DFT results

Formula & Symmetry & Method & E$_f$ [eV/atom] \\
\hline
Au1 Br3 I1 K5 & Cm & r²SCAN & -1.65 \\
ordered Ba$_{0.25}$Sr$_{0.75}$Mg & Im$\bar{3}$m & vdW-DF3-opt2 & -0.08 \\